Within r2SCAN+rVV10, a previously adsorbate-free noncrystalline HfO2 surface in which 5.0 oxygen atoms per nm² have been exchanged for sulfur (1.20 nm² cell) (remark: a rebuilt layer, which a real surface needn't reach; from a provisional projection; one patch of a glass that a learned potential made) is found to have an average S–Hf ICOHP of added S bonded to 3 Hf of -3.81 eV and an ICOBI-derived mean bond order of S–Hf bonds formed by added S having 3 Hf in the first coordination shell of 0.65.
Within PBE0-D3(BJ)//ωB97X-D3(BJ), the reaction TiO(OH)2(g) → Ti(OH)2(g) + O(g) (remark: not checked against measurements) is found to have a bond dissociation energy at 0 K of 6.60 eV.
A Cl atom (bonded to Si, and to Al of the surface) of intact adsorbed SiMe3Cl on clean AlN(10-10) (coverage 1.08 per nm²) was studied in PBEsol ΔSCF on r2SCAN+rVV10 geometries (remark: its lab check passed, but had no case like this; at best metastable, as a reacted form is lower), where its BE(Cl 2p3/2) relative to E_vac of the surface prior to adsorption (single-line experimental calibration) equals 205.62 eV.
lanthanum nickel borocarbide (LaNi2B2C) (space group I4/mmm) (r2SCAN structure) was studied in r2SCAN, where its a-axis ρ₀λ figure of merit in the constant-mean-free-path approximation equals 10.4 ×10⁻¹⁶ Ω m², its resistivity–mean free path product for transport along c, constant-λ approximation equals 19.9 ×10⁻¹⁶ Ω m² and its resistivity scaling figure of merit ρλ (constant-λ approximation, from orientation-averaged σ) equals 12.4 ×10⁻¹⁶ Ω m².